Computed values

Within r2SCAN+rVV10 with HSE06 band edges, a vacant Zn site (Va(Zn)) in monoclinic Cd2ZnTe3 [#9] (in the growth limit that most favours this defect) is found to have a formation energy with the Fermi level at midgap of 0.80 eV. A vacant O site (Va(O)) in pseudowollastonite-type barium germanate [#15] (8f position, fractional coordinates 0.22, 0.41, 0.39, synthesis conditions most favouring the defect) was studied in r2SCAN with HSE06 band edges (remark: further charges may be stable), where its formation energy with the Fermi level at midgap equals 0.45 eV.